Computed values

According to r²SCAN, TiO2 (Pbcn, #60) has a lightest principal electron mass of 1.10 m_e, a heaviest principal electron mass of 16.12 m_e, a CB to CB+1 separation ΔE at the CBM k-point of 0.02 eV, a smallest vertical gap to the next band up among states near the conduction band edge of 0.00 eV, a splitting between the spin-up and spin-down conduction band minima of 0.00 eV and a hole effective mass in the lightest direction of 2.06 m_e. In experiments on TiO2 (anatase, I41/amd), the electron mass is 1 m_e (approximate) and the hole mass is 0.8 m_e (298 K).

According to r2SCAN+rVV10, Ca2BiI (R-3m, #166) has a lightest principal electron mass of 0.40 m_e, a heaviest principal electron mass of 0.43 m_e, a CB to CB+1 separation ΔE at the CBM k-point of 1.18 eV, a smallest vertical gap to the next band up among states near the conduction band edge of 1.08 eV, a splitting between the spin-up and spin-down conduction band minima of 0.00 eV and a hole effective mass in the lightest direction of 0.87 m_e.